Simulation summary

compound & space group & case & theory & result \\
\hline
CaMgTi$_2$O$_6$ & R3 & - & DFT (r2SCAN) & self-trapped electron level depth 1.67 eV; energy gain on self-trapping of an excess electron 0.66 eV; electron self-trapping energy at a metal or metalloid site 0.66 eV \\
WC-type NbN & P-6m2 & interstitial C & DFT (r2SCAN) & E$_b$ of one added C atom -5.19 eV; excess volume of the cell with one added C atom over the pristine cell 12.5 Å3; net spin moment change of the simulation cell after inserting one carbon atom 0.00 μB \\
K$_2$GeTe$_3$ & C2/m & - & hybrid DFT (HSE06) & computed electronic band gap 1.0 eV \\
HfNi$_6$Si$_4$(20$\bar{2}$1) & P$\bar{6}$m2 & NM calculation & DFT (r2SCAN) & surface energy σ 1.9 J/m2 \\